First-principles data

When a Hf atom (in C4H12HfO4; bonded to 4 O, and to O of the surface) of reacted Hf(OMe)4 (split into C3H9HfO3 (on O) and CH3O (on Si)) on amorphous SiO2 with 4.1 F per nm² (coverage 0.69 per nm²) is calculated with PBEsol ΔSCF on r²SCAN+rVV10 geometries (remark: its lab check passed, but had no case like this; one small patch, and a learned potential made the glass; the surface is metastable, as it has a lower form; its calibration, in a metal, may not carry over; other products may be lower; less sure for a transition metal in a compound), the Hf 4f7/2 BE (vs. E_vac of the adsorbate-free surface, one-point calibration to experiment) is 21.64 eV.
When H interstitial defect in amorphous InGaZnO4 is calculated with DD-PBE0 + transition-state theory with r²SCAN prefactors (remark: a learned potential made the glass; the activation energy is too high, to judge by measurements), the σ(Ea) of the defect diffusivity across samples, q = +1, T = 100–400 °C is 0.17 eV.
We ran r²SCAN molecular dynamics on one impact of a neutral 25 eV H atom on fluorinated monoclinic HfO2(-111) at a coverage of 18.3 F nm⁻² (incident along the normal, aimed at a point 0.1 Å from the highest Hf atom, on a line that passes 0.54 Å from F 1.8 Å above the top and 0.10 Å from Hf at the top, slab at 0 K, depths below the host's highest atom, negative above it) (remark: one trajectory, not a mean) and found that its projectile depth at 5.9 fs is -1.08 Å, its projectile depth at 6.9 fs is -0.74 Å, its projectile depth at 7.9 fs is -0.49 Å, its projectile depth at 9 fs is -0.81 Å, its projectile depth at 11.9 fs is -2.01 Å and its projectile depth at 13.9 fs is -2.82 Å.
When wurtzite-type GaN with zinc substituted on 4.17% and zirconium on 4.17% of the cation sites (fully relaxed, one Ga44Zn2Zr2N48 SQS, uniform switching through the layered hexagonal (P6_3/mmc) structure) is calculated with r²SCAN+rVV10 (remark: not checked against measurements), the polarization reversal barrier is 427.0 meV per formula unit, the ΔE between final and initial polarization states, E_final − E_initial, with dopants kept on their original sites is 1.1 meV per formula unit and the spontaneous polarisation along c, taken as half the switched charge is 131.4 μC/cm².
When iPrOH adsorbed on TiN(111), with a full layer of NH in the places of the next N (coverage 1.08 per nm², intact) is calculated with r²SCAN+rVV10 (remark: not checked against measurements; an idealized termination), the E_slab+ads − E_slab − E_ads,free is -0.53 eV.
When TaNCl4 adsorbed on (10-11)-oriented ε-TaN terminated by nitrogen atoms is calculated with rev-vdW-DF2 (remark: some starts fell apart, so it may be short-lived), the shortest tantalum-tantalum bond from adsorbate to surface is 3.35 Å, the minimum adsorbate–surface Cl–Ta distance is 2.58 Å, the minimum adsorbate–surface N–Ta distance is 2.11 Å, the longest Ta-Cl bond length in the adsorbate is 2.55 Å and the Ta–N bond length in the adsorbate is 1.84 Å.
We ran ωB97X-D3(BJ) on the gas-phase oxidative addition Ir(EtCp) + CH3OH → IrH(CH3O)(EtCp) and found that its ΔS‡(298 K, 1 bar) from separated reactants on the triplet surface is -170.6 J/(mol K) and its ΔZPE‡ relative to separated reactants (triplet path) is -6.9 kJ/mol.
When the jump of one host Mo atom into a neighboring Mo vacancy in Mo5Si3 [I4/mcm] (2.72 Å jump with fractional vector 0.2, -0.2, 0, from the 16k Mo site to an equivalent one) is calculated with RPBE (remark: not checked against measurements), the energy barrier Eb is 2.16 eV.